Calculated properties

Within PBEsol on HSE06 geometries, a Re-for-Al substitution in α-Al2O3 (charge -1, spin 1/2, about C1 symmetry, nucleus: O with 3 Al at 1.79 to 1.94 Å and 1 Re at 2.08 Å, 2.08 Å from the atom with the most spin) is found to have an isotropic ¹⁷O HFCC of 2.96 MHz, a ¹⁷O anisotropic hfi parameter (A∥ − a)/2 of -6.03 MHz, a ¹⁷O quadrupole coupling constant of 2.36 MHz and an integrated spin magnetization in the atom's Voronoi volume of 0.056 electrons.
the reaction Ru(cymene)(chd)* + O* → Ru(chd)* + cyclo[C(CH(CH3)2)CHCHC(CH3)(O)CHCH]* on Ru(10-15) precovered with 5.9 O per nm² (1.69 nm² cell, chd: 1,3-cyclohexadiene, cymene: p-cymene) was studied in RPBE//rev-vdW-DF2 (remark: the layer rearranges into a higher form than its reference, and a lower one may exist; an adsorbate's ring lies on the surface, and has nearly left its metal; an adsorbed state may be short-lived; it may split as it lands; the search may have missed a lower arrangement of the layer; an earlier saddle may be higher), where its transition-state energy relative to the separately adsorbed reactants equals 1.93 eV.
Within PBE0-D3(BJ)//ωB97X-D3(BJ), the reactant complex of the gas-phase ligand exchange Cu(iPr-amd) + SiH(CH3)3 → CuH + Si(CH3)3(N(C(CH3)(NCH(CH3)2))(CH(CH3)2)) (singlet; iPr-amd: N,N'-diisopropylacetamidinate) (remark: not checked against measurements) is found to have a relative enthalpy at 298 K (vs. separated reactants) of -108.3 kJ/mol.
Within rev-vdW-DF2, a 2-atom Fe cluster on monolayer WS2 (lowest form found, unreacted with the surface) (remark: the same calculation in r2SCAN+rVV10 missed its lab check; rests on an intact structure that is metastable against reacting with the surface) is found to have an Eb/n relative to isolated adatoms (positive = attractive) of 0.30 eV, a binding energy of one atom to the rest of the adsorbed cluster, relative to an isolated adatom (positive if bound) of 0.59 eV, an E/atom above the bulk metal of 2.78 eV and an Eb = (E_slab + n E_atom − E_cluster/slab)/n of 2.25 eV.
Within r2SCAN meta-GGA, the Mg-P pair (Mg on Cu's site and P on Cu's site) in Cu [Fm-3m] (108-site supercell) (remark: this method missed its lab check on indium's pairs in Cu and Ag) is found to have an Eb of the most stable configuration found (Eb > 0 for attraction) of 0.055 eV.
A Ga atom (bonded to 5 O at 1.85 to 2.16 Å) in amorphous InGaZnO_x (In/Ga/Zn molar ratio 1/4/1) (no defects, quench #3) was studied in LAK on r²SCAN geometries (remark: such values missed their lab check; a learned potential made the glass), where its nuclear quadrupole coupling constant C_Q of ⁷¹Ga equals -13.2 MHz.
a Bi monomer at a close-packed step on V(110) was studied in transition-state theory on RPBE with PBEsol's prefactor (remark: the same calculation in r2SCAN+rVV10 missed its lab check on barriers; the adatom is metastable, as it's lower once it enters or rearranges the surface; the program warned about an electronic state; the prefactor is assumed, and may be tenfold off), where its interlayer mass-transport rate per path, exchange mechanism, downward, at 25 °C equals 700000 s⁻¹, its interlayer mass-transport rate per path, exchange mechanism, downward, at 100 °C equals 1.2e+07 s⁻¹, its interlayer mass-transport rate per path, exchange mechanism, downward, at 250 °C equals 3e+08 s⁻¹ and its interlayer mass-transport rate per path, exchange mechanism, downward, at 400 °C equals 1.8e+09 s⁻¹.
Within transition-state theory with Eckart tunneling on r²SCAN-D4//ωB97X-D3(BJ), the gas-phase addition reaction Rh[MeC(NMe)2](CO) + H2S → RhH[MeC(NMe)2](SH)(CO) (Me-amd: N,N'-dimethylacetamidinate) (remark: the same calculation in ωB97M-V missed its lab check on rates; in ωB97M-V at 300 °C it's limited by collisions, so only an upper bound; overstated, as the saddle lies below the reactants; may be far slower at low pressure) is found to have a log10 of the high-pressure-limit rate constant (cm³ molecule⁻¹ s⁻¹) at 100 °C of -9.4, a log10 of the high-pressure-limit rate constant (cm³ molecule⁻¹ s⁻¹) at 200 °C of -9.3, a log10 of the high-pressure-limit rate constant (cm³ molecule⁻¹ s⁻¹) at 300 °C of -9.3 and a log10 of the high-pressure-limit rate constant (cm³ molecule⁻¹ s⁻¹) at 400 °C of -9.3.
Within r²SCAN on HSE06 geometries, a Cr-for-Si substitution in 3C-SiC [F-43m, #216] (3C polytype, charge 0, spin 1, about Td symmetry, nucleus: Cr with 4 C at 1.95 Å, part of the defect and with the most spin) (remark: not checked against measurements) is found to have a ⁵³Cr quadrupolar coupling constant CQ of 0.00 MHz.
Ti diffusing by the vacancy mechanism in IrSi [Pnma, #62] (substitutional on the Ir site, paired with an Ir vacancy, b < a < c setting, chemical potentials limited by the elemental phases or spontaneous vacancy formation, competing compounds neglected) was studied in PBEsol on r²SCAN geometries (remark: the same calculation in r2SCAN missed its lab check; an upper bound; diffusion in real samples may be far faster), where its Q with thermal equilibrium vacancies (Ir-rich limit) equals 4.86 eV and its Q with thermal equilibrium vacancies (Si-rich limit) equals 3.41 eV.
Hf on the Si site near the interface of HfO2 on Si(001) (0.4 Å on the HfO2 side of interface 2, the lower Si(001)/HfO2 interface, site bonded to 2 O, 2 Si) was studied in HSE06 hybrid DFT (remark: one site in one model; one charge is only metastable; the glass itself may hold the carrier; includes a wider rearrangement of the stack; this method missed its lab check; includes rebonding), where its charge transition level above the Si VBM for -1 → 0, at the fixed geometry of the initial charge state equals 1.07 eV, its relaxation energy after the vertical transition from charge -1 to 0 equals 0.63 eV and its mass-weighted displacement ΔQ between charge states 0 and -1 equals 17.8 amu^½ Å.
An O atom (bonded to 3 In; 2.56 Å from the defect) at an O vacancy holding two H (charge 0; as two H on metals; the missing O was bonded to 4 In; nearest metals In at 2.1 Å, In at 2.2 Å, In at 2.4 Å, In at 2.9 Å and In at 3.9 Å) in amorphous In2O3 was studied in r2SCAN meta-GGA (remark: such values missed their lab check; a learned potential made the glass), where its ¹⁷O quadrupole coupling C_Q (eQV_zz/h) equals 4.42 MHz and its EFG tensor asymmetry equals 0.62.
Within optB88-vdW//rev-vdW-DF2, cyclo[CH2CH2CH2CHCH2CH2CHCH] adsorbed on Al/Cu-terminated η2-CuAl(001) (axes b < c < a) (remark: the same calculation in rev-vdW-DF2 missed its lab check) is found to have an E_form using CH4 gas and H2 gas as references of 5.92 eV.
The O atom (of those within 4 Å) whose 1s level changes most at an O vacancy holding one H (charge +1) in amorphous InGaZnO_x (In/Ga/Zn molar ratio 2/1/1) was studied in LAK ΔSCF on r²SCAN geometries (remark: not checked against measurements; a learned potential made the glass; without the cell's charged background, about 0.2 eV higher per unit of positive charge; some sites include a lasting rearrangement of the glass), where its O 1s XPS binding-energy shift from the element's mean in the defect-free film (24-site average) equals 0.26 eV, its XPS binding-energy shift of O 1s from the oxygen average in the defect-free film (lowest value among 24 sites) equals -0.51 eV, its ΔBE(O 1s) relative to the O mean in the defect-free film (max of 24 sites) equals 0.84 eV and its O 1s core-level binding energy shift relative to the O average in the defect-free film, averaged over the 5 sites bonded to 3 In and 1 Ga equals 0.48 eV.
An O atom (bonded to 1 In and 3 Zn at 1.99 to 2.24 Å) in amorphous In-Zn oxide (In:Zn = 1:2) (defect-free, quenched sample 6) was studied in r²SCAN with semicore states (remark: such values missed their lab check; a learned potential made the glass), where its ¹⁷O quadrupole coupling C_Q (eQV_zz/h) equals 2.26 MHz.
Within ωB97M-V/SMD//B3LYP-D4, H3PO4 attack on a Ge(OGeH3)2(OH)-OGeH3 cluster representing GeO2 with Ge–O bond rupture in aqueous medium (associative pathway, 3 additional explicit waters, etchant concentration 1 mol/L) (remark: this method missed its lab check) is found to have a ΔG‡(25 °C, largest rise from reactants or any earlier minimum) of 40.4 kJ/mol, a log10 of the reaction rate per bond in 1/s from the Eyring equation at 25 °C with 1 M etchant of 5.7 and an Eyring log(k2/M⁻¹ s⁻¹) per bond at 25 °C and infinite dilution of 5.7.
Within r²SCAN+rVV10, the reaction Fe(CH3)3* → Fe vacancy + Fe(CH3)3(g) at a top Fe atom (originally bonded to 5 F) on fivefold-coordinated site on FeF3(01-12) (in-plane supercell area: 1.33 nm2) (remark: not checked against measurements; a state may be metastable; its electronic state is in doubt) is found to have an energy change on desorption of the etch product of 3.82 eV.
An O atom (bonded to 4 In; 2.42 Å from the defect) at interstitial H (charge -1; as H on metal; nearest metals In at 1.8 Å, In at 2.1 Å, In at 2.4 Å, Zn at 3.0 Å and Zn at 3.1 Å) in amorphous ternary oxide containing indium and zinc in a mole ratio of 2 to 1 was studied in LAK on r²SCAN geometries (remark: such values missed their lab check; a learned potential made the glass; usually not the lowest form at this charge), where its ¹⁷O quadrupole coupling C_Q (eQV_zz/h) equals 2.45 MHz.
Within r2SCAN meta-GGA, an In atom (bonded to 5 O; to 6 O without the defect; 3.96 Å from the defect) at interstitial H (charge -1; as a hydroxyl; nearest metals Ga at 2.6 Å, Ga at 2.7 Å, In at 2.7 Å, In at 2.8 Å and In at 3.2 Å) in amorphous InGaZnO_x (In/Ga/Zn molar ratio 3/1/1) (remark: not checked against measurements; a learned potential made the glass; metals trap two of the electrons, and in HSE06 such forms are almost never as stable as charge +1; without the cell's charged background, about 0.2 eV higher per unit of positive charge; with the core hole its sign may differ) is found to have an initial-state In 1s core-level shift (CLS) from the mean In binding energy in the defect-free film of 0.19 eV and an initial-state contribution to the In 1s binding energy shift, referenced to the same atom with no defect present of 0.42 eV.
Within r²SCAN on HSE06 geometries, a H interstitial defect paired with a Mg-for-Zr substitution in m-ZrO2 (charge 0, spin 1/2, about C1 symmetry, nucleus: O with 2 Zr at 2.08 to 2.12 Å and 1 O at 2.35 Å, with the most spin) (remark: this charge is never the stable one) is found to have a ¹⁷O quadrupole coupling constant of -11.3 MHz and an integrated spin magnetization in the atom's Voronoi volume of 0.654 electrons.
Within transition-state theory on rev-vdW-DF2//r²SCAN+rVV10, the reaction MoO2Cl2 → MoO2Cl* + Cl* (dissociative adsorption) on bare cubic TaN(100), distorted (1.54 nm² simulation cell) (remark: r2SCAN+rVV10 missed its lab check on barriers; its electronic state is in doubt; other bonds change too; the ideal slab's distortion is peculiar to this cell; the saddle may be that of another motion) is found to have a log₁₀ of the first-order rate constant for reaction from the adsorbed state, in s⁻¹, at 100 °C of -0.2, a log₁₀ of the first-order rate constant for reaction from the adsorbed state, in s⁻¹, at 200 °C of 2.5, a log₁₀ of the first-order rate constant for reaction from the adsorbed state, in s⁻¹, at 300 °C of 4.3 and a log₁₀ of the first-order rate constant for reaction from the adsorbed state, in s⁻¹, at 400 °C of 5.5.
Within a mean-field microkinetic model on rev-vdW-DF2 (worse than guessing on published processes), Rh thermal ALD on Rh(211) with Rh(acac)3 as precursor, O3 as first co-reactant and H2 as second co-reactant (doses: 10 Pa for 2 s then 100 Pa for 10 s then 100 Pa for 10 s, with 5 s purges, acac: acetylacetonate) (remark: this model missed its lab check; every site acts as a step edge in the model; the model has no sink for the precursor's carbon, so any that stays limits growth; saturation is unsure, as dense layers rebuild the surface; the precursor may go on decomposing, so the real window may end far lower; the film may be impure) is found to have an ALD window lower temperature limit, 50–400 °C scan of 100 °C.
Within r2SCAN meta-GGA, a Sc-for-Hf substitution in ordered Hf0.5Zr0.5O2 [Pc, #7] (spin-polarized, total moment 1 μB at charge state 0 and 0 μB at charge state -1) (remark: the same atoms are lower as another defect; such energies were too low in their lab check) is found to have a vertical emission energy for radiative electron capture at charge state 0 of 3.43 eV.
Germanium atoms randomly occupying aluminum lattice sites in NiAl [Pm-3m, #221] (concentration 50% on the aluminum sublattice, 25.0 per 100 sites overall, frozen ions, orientationally averaged) was studied in PBEsol + Kubo-Greenwood, where its ρ0 equals 17.6 μΩ cm and its concentration-normalised residual resistivity of the defects equals 0.70 μΩ cm per % of sites.